wurtzite AlN with Zn on 16.7% of the cation sites and Hf on 16.7% of the cation sites, (0001) film at +2% biaxial strain, one quasi-random Al32Zn8Hf8N48 cell, lowest unconstrained path found for polarization reversal in 48 formula units by r2SCAN+rVV10 -> cell volume per cation at the saddle point 23.12 Å^3, c/a ratio at the transition state 1.516, calculated energy band gap (at the transition state) 2.4 eV
hydroxylated α-Al₂O₃(0001) slab carrying 15.3 bridging OH groups per square nanometer of surface, C atom (in C4H10O2Sb; bonded to 2 H, O and C; one of 2 alike) of the adsorbed product of the step O-H* + Sb(OEt)3 → O-Sb(OEt)2* + EtOH, areal coverage of 0.73 per square nanometer by HSE06 ΔSCF on r2SCAN+rVV10 geometries (remark: not checked against measurements; the product may have lower forms; less sure, as electrons probably drifted into a level that the hole pulls down) -> core-level C 1s binding-energy shift (relative to C bonded to 2 H, O and C in gaseous Sb(OEt)3) -1.38 eV
MgAl₂O₄ spinel (No. 227), Wᵢ center, chemical potentials referenced to the elemental phases by r2SCAN with HSE06 band edges (remark: a lower state may be missing; an unsure finite-size correction; not checked against measurements) -> formation energy with the Fermi level at midgap 7.79 eV, most stable charge state with the Fermi level at midgap 3 e
Si solutes at the coherent Σ3 (112) twin, tilt axis [11̄0], in bcc W, replacing W, 1.36 solute atoms per nm² by PBEsol + spin-orbit coupling + Landauer transport (remark: the same calculation in r2SCAN missed its lab check on pure metals' clean boundaries; the functionals differ widely on the added resistance; may not be converged) -> solute-induced increase in specific grain boundary resistance 0.12 fΩ m², ASR (area-specific resistance) 1.30 fΩ m², mean electron reflection probability 50.5 %, conductance per area from the Landauer formula 0.3871 ×10¹⁵ S/m²
protonolysis reaction Si(CH₃)(OH)₃(g) + H₂O(g) → Si(OH)₄(g) + CH₄(g) by transition-state theory with Eckart tunneling on CCSD(T)//ωB97X-D3(BJ) (remark: the same calculation in ωB97M-V missed its lab check on rates) -> log₁₀ of the second-order rate constant (cm³ molecule⁻¹ s⁻¹) in the infinite-pressure limit at 100 °C -38.2, log₁₀ of the second-order rate constant (cm³ molecule⁻¹ s⁻¹) in the infinite-pressure limit at 200 °C -33.4, log₁₀ of the second-order rate constant (cm³ molecule⁻¹ s⁻¹) in the infinite-pressure limit at 300 °C -30.2, log₁₀ of the second-order rate constant (cm³ molecule⁻¹ s⁻¹) in the infinite-pressure limit at 400 °C -27.9
monoclinic Hf₀.₇₅Zr₀.₂₅O₂, space group P21/c, with Si substituted on 3.12% of the cation sublattice, fully relaxed Hf₂₃Zr₈SiO₆₄ supercell, one special quasi-random structure by HSE06 on r2SCAN+rVV10 geometries (remark: not checked against measurements) -> E − E_Pca2_1 -67.1 meV per formula unit
HfF₄(100) + 1 HfF₄ unit, reaction Hf* + 4 F* + 4 Zn(C2H5)2(g) → Hf(C2H5)4(g) + 4 ZnF(C2H5)(g) at the added Hf atom (originally bonded to 6 F), 1.52 nm² surface cell by rev-vdW-DF2//r2SCAN+rVV10 (remark: r2SCAN+rVV10 missed its lab check on which materials etch) -> total reaction energy per atom removed 6.21 eV
bare Mo(110) surface, surface Mo atom (bonded to 10 Mo, and to N and C of the adsorbate; 0.1 Å above the adsorbate-free surface's top heavy atom) beside reacted SiH2(NEt2)2 (split into C8H21N2Si (on Mo) and H (on Mo)), areal coverage of 0.65 per square nanometer by PBEsol ΔSCF on r2SCAN+rVV10 geometries (remark: its lab check passed, but had no case like this; other products may be lower) -> E_B(Mo 3d5/2) (E_F = 0, calibrated to one experimental line) 227.88 eV, XPS chemical shift of Mo 3d5/2 from the substrate component -0.01 eV
clean β-Si₃N₄(0001) surface, surface Si atom (bonded to 3 N, and to I of the adsorbate; 0.2 Å below the adsorbate-free surface's top heavy atom) beside reacted SiH2I2 (split into H2ISi (on N and Si) and I (on Si)), areal coverage of 0.67 per square nanometer by r2SCAN on r2SCAN+rVV10 geometries (remark: the surface is metastable, as it has a lower form; other products may be lower) -> atoms-in-molecules (AIM) charge on Si in the ground state 2.85 e, Bader charge on Si in the core-hole state, including the charge of the hole 2.31 e
a-Ga-Zn-O (cation ratio Ga:Zn = 1:5), Zn atom (bonded to 4 O; 3.60 Å from the defect) at an O vacancy holding one H (charge -1; as H on metal; the missing O was bonded to 4 Zn; nearest metals Zn at 1.6 Å, Zn at 1.7 Å, Zn at 1.7 Å, Zn at 2.2 Å and Zn at 3.5 Å) by LAK on r2SCAN geometries (remark: such values missed their lab check; a learned potential made the glass; metals trap two of the electrons, and in HSE06 such forms are almost never as stable as charge +1) -> ⁶⁷Zn quadrupolar coupling constant C_Q -14.1 MHz
Si(100)-(2×1) surface with every surface dimer terminated by one H per atom, etch step (*Si)2SiI2 + I(g) → (*Si)SiI3 + *Si• (I• breaking the Si-Si back bond; once the site has reacted with 1 HI), 1.18 nm² surface cell by r2SCAN+rVV10 (remark: a structure isn't fully relaxed; its electronic state is in doubt; without the halogen atom's spin-orbit coupling) -> ZPVE correction to the saddle-point energy relative to isolated reactants -0.01 eV
Cu2Al3 (P-3m1), free-standing 2.99 nm thick (0001) film, 30 atomic layers, both faces Al-terminated and cut 0.95 Å above the next Cu layer, 300 K, current along [11-20], by projection on atomic spheres by r2SCAN (remark: magnetic here, unlike the bulk, perhaps spuriously; another spin state competes) -> fraction of the ballistic conductance carried by layer 7 from the top (Cu) 5.1 %, fraction of the ballistic conductance carried by layer 8 from the top (Al) 1.5 %, fraction of the ballistic conductance carried by layer 9 from the top (Cu) 4.8 %, fraction of the ballistic conductance carried by layer 10 from the top (Al) 1.8 %, fraction of the ballistic conductance carried by layer 11 from the top (Al) 1.8 %, fraction of the ballistic conductance carried by layer 12 from the top (Cu) 4.7 %